First-principles data

Within r²SCAN+rVV10, NaCl(100) (Fm-3m)/K2HgO2(001) (I4/mmm), lattice match 2 is found to have an interface separation energy of 0.216 J/m^2, a shortest nearest-neighbour distance across the interface of 2.28 angstrom and a potential step due to the interface dipole of 1.11 eV.
magnesium vanadium oxide (MgV3O4) (space group I4/mmm, No. 139) was studied in r2SCAN meta-GGA, where its crystallographic density Dx equals 5.12 g/cm³, its energy relative to competing phases equals 50 meV/atom and its cohesive energy of the solid equals 5.78 eV per atom.
Cu(111) on ThO2(110) (fluorite structure) was studied in r²SCAN+rVV10 with HSE06 band edges, where its electron injection barrier equals 3.21 eV.
Fm-3m YN(100) on Pmc21 ScAlN2(110) [wurtzite (10-10)], fit 3 was studied in r²SCAN+rVV10 with HSE06 band edges, where its valence band discontinuity ΔEv (positive if higher in YN) equals 1.30 eV and its conduction band discontinuity ΔEc (positive if higher in YN) equals -1.85 eV.